Calculated properties

crystal & symmetry & theory & remark & result \\
\hline
Zr2CO & Pmma & r²SCAN & - & electronic density of states near the Fermi level (within about 0.2 eV) 0.258 states/eV per atom \\
In4AlN4Sb & R3m & GGA-PBEsol & doubtful & electronic density of states near the Fermi level (within about 0.2 eV) 0.165 states/eV per atom \\
NiRu & R-3m & PBEsol+SOC & - & electronic density of states near the Fermi level (within about 0.2 eV) 1.367 states/eV per atom \\
RuNiGe2 & Fm-3m & LDA (VWN) & - & electronic density of states near the Fermi level (within about 0.2 eV) 0.899 states/eV per atom; avg. Fermi velocity v$_{F}$ 3.697 10⁵ m/s \\